Relaxed structures from a DFT study of an ordered monolayer of the silanetriol C4H12O3Si (O-H* + R-Si(OH)3 → O-Si(OH)2R* + H2O, R = butyl) on hydroxylated monoclinic HfO2(-111), with 2.3 terminal OH and 2.3 bridging OH per nm²

They can include metastable forms, forms that only their symmetry keeps from distorting, and reference structures, such as a clean host or a free molecule. Many lattices were held, and may come from another functional. Learned potentials proposed many of the starting structures, and made any amorphous part.

A slab (8 C, 24 H, 12 Hf, 30 O and 2 Si atoms), relaxed in rev-vdW-DF2 with the first 15 atoms held:
76
Lattice="6.2653 3.6776 0 -5.6051 3.6776 0 0 0 42" pbc="T T F"
H 0.147 4.444 1
O 0.931 4.414 1.553
H 1.708 5.996 1.786
O -4.044 3.063 2.193
O 4.985 4.115 2.716
O -1.425 4.201 2.89
O 1.743 1.993 3.307
Hf -2.37 2.307 3.262
Hf 3.756 2.563 3.466
Hf 0.655 3.842 3.483
O 2.648 4.372 3.526
Hf 0.508 0.409 3.786
O 0.212 5.793 4.186
O -0.556 2.245 4.377
O -3.368 3.201 4.727
O 3.7 2.773 5.433
O 1.011 3.837 5.799
O 0.201 0.296 5.949
Hf -0.121 5.666 6.309
Hf -0.272 2.292 6.566
O -1.386 4.086 6.596
O -2.242 1.676 6.679
Hf -3.353 3.482 6.745
Hf 2.768 3.789 6.994
O 1.77 1.795 7.316
O 1.63 5.627 7.537
O 4.528 2.969 7.861
O -0.278 2.569 8.623
O -3.026 3.495 8.91
O 2.406 3.678 9.098
Hf 1.478 1.646 9.416
O -5.374 3.746 9.836
O 0.002 5.03 9.826
Hf 1.965 5.619 9.771
Hf 4.464 3.242 9.869
Hf -1.269 3.467 10.155
O -2.372 5.338 10.43
O -2.31 1.59 10.474
O 0.533 2.396 11.18
O 1.525 5.485 11.946
O 4.818 3.153 12.148
O -0.973 4.194 12.321
H 3.875 3.179 12.539
H -4.01 3.393 12.545
H 2.129 4.074 12.633
H -1.94 4.307 12.617
Si 1.139 2.027 12.672
O -3.579 4.275 12.721
Si 0.064 5.492 12.683
O 2.333 3.162 13.018
H -0.748 1.025 13.831
H -0.783 2.76 14.036
C -0.107 1.895 14.061
C 0.307 5.508 14.528
H 0.939 4.633 14.77
H 0.927 6.389 14.78
H -1.605 4.637 15.124
H 4.041 2.718 15.217
C -0.955 5.49 15.403
C 0.48 1.758 15.475
H 1.117 0.856 15.553
H 1.153 2.609 15.693
H -1.29 0.849 16.316
H -1.257 2.603 16.438
C -0.624 1.702 16.537
C -0.619 5.392 16.893
H -0.031 4.473 17.066
H 0.047 6.229 17.167
H -2.52 4.551 17.55
H 3.167 2.645 17.651
C -1.854 5.397 17.788
C -0.099 1.597 17.968
H 0.525 0.698 18.101
H 0.525 2.467 18.229
H -0.923 1.545 18.697
H -1.586 5.323 18.854

A slab (8 C, 24 H, 12 Hf, 30 O and 2 Si atoms), relaxed in rev-vdW-DF2 with the first 15 atoms held:
76
Lattice="6.2653 3.6776 0 -5.6051 3.6776 0 0 0 42" pbc="T T F"
H 0.147 4.444 1
O 0.931 4.414 1.553
H 1.708 5.996 1.786
O -4.044 3.063 2.193
O 4.985 4.115 2.716
O -1.425 4.201 2.89
O 1.743 1.993 3.307
Hf -2.37 2.307 3.262
Hf 3.756 2.563 3.466
Hf 0.655 3.842 3.483
O 2.648 4.372 3.526
Hf 0.508 0.409 3.786
O 0.212 5.793 4.186
O -0.556 2.245 4.377
O -3.368 3.201 4.727
O 3.702 2.777 5.435
O 1.017 3.839 5.809
O 0.201 0.298 5.953
Hf -0.126 5.667 6.307
Hf -0.268 2.296 6.574
O -1.391 4.086 6.573
O -2.243 1.676 6.712
Hf -3.351 3.498 6.742
Hf 2.787 3.768 7.007
O 1.763 1.802 7.327
O 1.62 5.628 7.538
O 4.526 2.924 7.885
O -0.267 2.608 8.625
O -3.035 3.526 8.888
O 2.42 3.68 9.118
Hf 1.458 1.682 9.452
Hf 1.962 5.657 9.667
O -5.38 3.777 9.877
Hf 4.464 3.2 9.957
O 0.044 5.082 10.006
Hf -1.269 3.534 10.162
O -2.288 1.615 10.391
O -2.362 5.298 10.443
O 0.585 2.513 11.216
O 2.011 5.533 11.874
O 4.227 3.648 12.076
O -1.958 3.182 12.154
Si 3.647 5.224 12.316
H 1.608 6.312 12.381
H -2.368 3.986 12.645
H 3.246 2.441 12.735
H 5.72 3.913 12.719
Si 0.971 2.002 12.768
O 0.408 0.44 12.98
O 2.595 1.727 13.034
H 0.901 4.186 13.815
H -0.658 3.41 13.993
C 0.42 3.222 14.069
C 3.63 5.106 14.212
H 3.123 4.151 14.444
H -1.584 1.244 14.511
H -2.757 3.512 14.882
H 1.972 6.339 14.911
C -3.213 2.529 15.108
C 0.76 2.828 15.515
H 1.851 2.699 15.636
H 0.316 1.842 15.751
H 0.704 4.843 16.291
H -0.838 4.003 16.373
C 0.248 3.864 16.521
C -3.006 2.22 16.595
H -1.924 2.123 16.795
H 2.828 4.906 16.82
H -3.175 4.268 17.329
H -4.703 3.361 17.357
C -3.614 3.273 17.518
C 0.529 3.482 17.973
H 1.61 3.352 18.149
H 0.038 2.53 18.234
H -3.45 3.03 18.579
H 0.166 4.251 18.672

A slab (8 C, 24 H, 12 Hf, 30 O and 2 Si atoms), relaxed in rev-vdW-DF2 with the first 15 atoms held:
76
Lattice="6.2653 3.6776 0 -5.6051 3.6776 0 0 0 42" pbc="T T F"
H 0.147 4.444 1
O 0.931 4.414 1.553
H 1.708 5.996 1.786
O -4.044 3.063 2.193
O 4.985 4.115 2.716
O -1.425 4.201 2.89
O 1.743 1.993 3.307
Hf -2.37 2.307 3.262
Hf 3.756 2.563 3.466
Hf 0.655 3.842 3.483
O 2.648 4.372 3.526
Hf 0.508 0.409 3.786
O 0.212 5.793 4.186
O -0.556 2.245 4.377
O -3.368 3.201 4.727
O 3.705 2.783 5.436
O 1.016 3.842 5.798
O 0.197 0.294 5.952
Hf -0.118 5.661 6.298
Hf -0.27 2.293 6.573
O -1.389 4.086 6.574
O -2.24 1.675 6.713
Hf -3.354 3.493 6.746
Hf 2.765 3.781 7.003
O 1.769 1.799 7.311
O 1.624 5.63 7.538
O 4.525 2.927 7.878
O -0.234 2.628 8.611
O -3.047 3.569 8.903
O 2.386 3.647 9.103
Hf 1.477 1.687 9.448
Hf 1.979 5.633 9.735
Hf 4.477 3.216 9.864
O -5.373 3.772 9.906
O 0.034 5.052 9.968
O -2.221 1.571 10.146
Hf -1.286 3.495 10.137
O -2.351 5.327 10.5
O 0.562 2.503 11.235
O 1.973 5.543 11.866
O -2.008 3.129 12.198
O 4.16 3.86 12.237
H -4.91 3.343 12.578
H -2.397 3.983 12.615
Si 3.407 5.359 12.596
H 3.166 2.417 12.735
H 5.098 3.867 12.664
Si 0.913 1.999 12.771
O 0.291 0.461 13.049
O 2.543 1.718 13.065
H 0.794 4.164 13.815
H -0.737 3.357 14.025
C 0.344 3.189 14.092
C 3.423 5.25 14.465
H -1.787 1.345 14.722
H 2.879 4.322 14.725
H -2.839 3.67 15.077
H -4.412 2.895 15.188
C -3.334 2.72 15.354
C 0.703 2.823 15.539
H 1.792 2.664 15.647
H 0.238 1.854 15.807
H 0.721 4.856 16.264
H -0.845 4.07 16.383
C 0.237 3.899 16.525
C -3.079 2.434 16.837
H -1.996 2.276 16.991
H 2.707 5.156 17.11
H -3.094 4.506 17.52
H -4.666 3.689 17.649
C -3.578 3.544 17.758
C 0.518 3.549 17.985
H 1.594 3.38 18.156
H -0.007 2.626 18.281
H 0.193 4.353 18.664
H -3.374 3.318 18.817

A slab (4 C, 14 H, 12 Hf, 28 O and 1 Si atoms), relaxed in rev-vdW-DF2 with the first 15 atoms held:
59
Lattice="6.2653 3.6776 0 -5.6051 3.6776 0 0 0 42" pbc="T T F"
H 0.147 4.444 1
O 0.931 4.414 1.553
H 1.708 5.996 1.786
O -4.044 3.063 2.193
O 4.985 4.115 2.716
O -1.425 4.201 2.89
O 1.743 1.993 3.307
Hf -2.37 2.307 3.262
Hf 3.756 2.563 3.466
Hf 0.655 3.842 3.483
O 2.648 4.372 3.526
Hf 0.508 0.409 3.786
O 0.212 5.793 4.186
O -0.556 2.245 4.377
O -3.368 3.201 4.727
O 3.714 2.792 5.431
O 1.019 3.85 5.796
O 0.196 0.295 5.955
Hf -0.108 5.661 6.287
O -1.393 4.089 6.531
Hf -0.275 2.3 6.592
O -2.236 1.673 6.742
Hf -3.349 3.507 6.75
Hf 2.758 3.782 6.987
O 1.767 1.804 7.307
O 1.631 5.643 7.547
O 4.504 2.875 7.869
O -0.234 2.708 8.607
O -2.995 3.581 8.919
O 2.391 3.675 9.068
Hf 1.482 1.721 9.453
O -5.379 3.795 9.71
Hf 2.032 5.659 9.705
Hf 4.504 3.234 9.817
O 0.105 5.105 10.144
Hf -1.278 3.551 10.2
O -2.242 1.514 10.27
O -2.346 5.396 10.543
O 0.51 2.486 11.125
O 2.19 6.236 11.855
H -3.136 2.773 12.198
H -4.745 3.196 12.219
O -1.58 3.197 12.304
Si -0.238 2.302 12.575
O -0.495 0.628 12.714
H 2.618 2.037 13.028
H 5.35 3.976 13.53
H 1.017 3.973 13.748
C 2.195 2.173 14.041
C 0.843 2.901 13.965
H -0.67 5.603 13.991
H -3.548 4.83 14.447
H 3.359 3.931 14.46
H 0.321 2.867 14.939
C 3.218 2.922 14.898
C -1.055 5.857 14.994
H -1.179 4.899 15.525
H -0.287 6.433 15.54
H 2.807 3.094 15.91
